{"compound": "low-density amorphous InGaZnO4 (5.53 g/cm³)", "system": "O atom (bonded to 2 Ga and 1 Zn; 3.30 Å from the defect) at an O vacancy (charge 0; the missing O was bonded to 2 In and 2 Ga; nearest metals Ga at 1.8 Å, In at 1.9 Å, Ga at 2.4 Å, In at 2.6 Å and Ga at 3.4 Å)", "method": "LAK on r2SCAN geometries", "remark": "such values missed their lab check; a learned potential made the glass", "C_Q(¹⁷O) [MHz]": 4.02}
{"compound": "amorphous Ga-Zn-O with Ga:Zn = 1:5", "system": "O atom (neighbours Ga at 1.89 Å (which has 5 O), Zn at 1.90 Å (4 O), Zn at 1.94 Å (4 O); 3.25 Å from the defect) at an O vacancy holding two H (charge 0; as two H on metals; the missing O was bonded to 1 Ga and 3 Zn; nearest metals Zn at 1.6 Å, Ga at 2.0 Å, Zn at 2.2 Å, Zn at 2.3 Å and Ga at 3.3 Å)", "method": "r2SCAN", "remark": "such values missed their lab check; a learned potential made the glass", "C_Q(¹⁷O) [MHz]": 4.07, "η (EFG)": 0.35}
{"compound": "amorphous In-Ga oxide (In:Ga = 1:5)", "system": "O atom (neighbours Ga at 1.96 Å (which has 4 O), Ga at 1.97 Å (4 O), In at 2.18 Å (5 O), In at 2.38 Å (6 O); 2.25 Å from the defect) at an O vacancy (charge +2; the missing O was bonded to 1 In and 2 Ga; nearest metals Ga at 2.1 Å, In at 2.3 Å, Ga at 3.1 Å, Ga at 3.5 Å and In at 3.6 Å)", "method": "r2SCAN", "remark": "such values missed their lab check; a learned potential made the glass", "C_Q(¹⁷O) [MHz]": 3.65, "η (EFG)": 0.67}
{"compound": "amorphous In-Zn-O with In:Zn = 1:5", "system": "O atom (neighbours Zn at 1.90 Å (which has 4 O), Zn at 1.92 Å (4 O), Zn at 2.00 Å (3 O), Zn at 2.00 Å (4 O); 2.61 Å from the defect) at an O vacancy (charge 0; the missing O was bonded to 4 Zn; nearest metals Zn at 1.6 Å, Zn at 1.7 Å, Zn at 1.8 Å, Zn at 2.5 Å and In at 3.0 Å)", "method": "LAK on r2SCAN geometries", "remark": "such values missed their lab check; a learned potential made the glass; it may ionize in a larger cell", "C_Q(¹⁷O) [MHz]": -1.28, "η (EFG)": 0.78}
{"compound": "amorphous In-Zn-O with In:Zn = 5:1", "system": "O atom (bonded to 2 In and 2 Zn; 3.54 Å from the defect) at an O vacancy with one H 3.4 Å away (charge -1; as H on metal; the missing O was bonded to 3 In and 1 Zn; the metals nearest to the vacant site are In at 1.7 Å, In at 2.0 Å, In at 2.4 Å, In at 2.5 Å and Zn at 3.7 Å)", "method": "r2SCAN", "remark": "such values missed their lab check; a learned potential made the glass; the structure isn't a minimum in HSE06; it may ionize in a larger cell; metals trap two of the electrons, and in HSE06 such forms are almost never as stable as charge +1", "C_Q(¹⁷O) [MHz]": -2.12, "η (EFG)": 0.87}
{"compound": "amorphous indium gallium zinc oxide with an atomic ratio of In:Ga:Zn = 1:4:1", "system": "O atom (bonded to 2 Ga and 1 Zn; 3.65 Å from the defect) at an O vacancy holding two H (charge 0; as two H on metals; the missing O was bonded to 1 In, 1 Ga and 1 Zn; nearest metals Zn at 2.1 Å, Ga at 2.2 Å, In at 2.6 Å, Ga at 2.8 Å and Zn at 3.1 Å)", "method": "HSE06 on r2SCAN geometries", "remark": "such values missed their lab check; a learned potential made the glass", "C_Q(¹⁷O) [MHz]": 6.47}
{"compound": "amorphous indium gallium zinc oxide with an atomic ratio of In:Ga:Zn = 4:1:1", "system": "O atom (bonded to 2 In and 1 Ga; 3.83 Å from the defect) at an O vacancy (charge +2; the missing O was bonded to 2 In and 1 Zn; nearest metals Zn at 1.9 Å, In at 1.9 Å, In at 2.3 Å, In at 3.1 Å and In at 3.2 Å)", "method": "HSE06 on r2SCAN geometries", "remark": "such values missed their lab check; a learned potential made the glass", "C_Q(¹⁷O) [MHz]": 5.56}
{"compound": "amorphous Ga-Zn-O with Ga:Zn = 1:2", "system": "O atom (bonded to 1 Ga and 3 Zn at 1.86 to 2.06 Å), defect-free, quenched sample 3", "method": "HSE06 on r2SCAN geometries", "remark": "such values missed their lab check; a learned potential made the glass", "C_Q(¹⁷O) [MHz]": -2.84}